Crystal  Symmetry  Case  Functional  Result
Pt2Al3  P-3m1, No. 164  -  AM05  mean density of states in a window of roughly ±0.2 eV centred on E_F 0.172 states/eV per atom
Mg5Zn2O7  R-3m, No. 166  -2.25% uniaxial strain along [11-20], other dimensions held  optB88-vdW  electron effective mass m* 0.35 m0
SnGeSi  C2/m, No. 12  +1% biaxial strain in the (001) plane, other dimensions held  SevenNet-l3i5 (machine-learned potential)  strain energy 2.200 meV/atom; average in-plane normal stress (+ tensile, − compressive) 1.339 GPa
YScGaN3  Cmmm, No. 65  -  PET-OMat-S (machine-learned potential)  compression modulus 161 GPa